Computed values

According to ωB97X-D3(BJ), the reactant complex of the gas-phase protolysis WOCl₄ + CH₃C(O)OH → WO(CH₃C(O)O)Cl₃ + HCl (singlet) has a tungsten–chlorine distance for the bond that the reaction cleaves of 2.37 Å, a MBO(W–Cl) for the bond broken during the reaction of 0.88, a hydrogen–oxygen distance for the bond that the reaction cleaves of 0.99 Å, a MBO(H–O) for the bond broken during the reaction of 0.89, a W–O distance (bond formed in the reaction) of 2.31 Å and a Mayer bond order of the new W–O bond made by the reaction of 0.29. According to ωB97X-D3(BJ), the insertion WOCl₄(g) + SiHCl(g) → WO(SiHCl₂)Cl₃(g) has a d(W-Cl) for the reacting bond of reactant 1 of 2.28 Å, a W–Cl Mayer bond order in the first reactant (reacting bond) of 1.10 and a Hirshfeld partial charge on the W atom of the first reactant of 0.69 e. At the ωB97X-D3(BJ) level, the gas-phase silylation WO2Cl2 + Si2Cl6 → WO2(SiCl3)Cl + SiCl4 shows a d(W-Cl) for the reacting bond of reactant 1 of 2.25 Å, a W–Cl Mayer bond order in the first reactant (reacting bond) of 1.09, a Hirshfeld partial charge on the W atom of the first reactant of 0.78 e, a second-reactant Si-Si bond length for the bond that reacts of 2.31 Å, a MBO of the reacting Si–Si bond in reactant 2 of 0.90 and a reaction-site Si charge in the second reactant from Hirshfeld population analysis of 0.24 e. According to ωB97X-D3(BJ), the ligand-exchange pathway from WH₃Cl₃ + SiH₄ to WH₄Cl₂ + SiH₃Cl in the gas phase has a d(W-Cl) for the reacting bond of reactant 1 of 2.26 Å, a W–Cl Mayer bond order in the first reactant (reacting bond) of 1.15, a Hirshfeld partial charge on the W atom of the first reactant of 0.44 e, a second reactant's reacting Si–H bond length of 1.48 Å, a Mayer bond order (MBO) of the reactive Si–H bond in the second reactant of 0.96 and a Hirshfeld charge on Si in the second reactant of 0.29 e.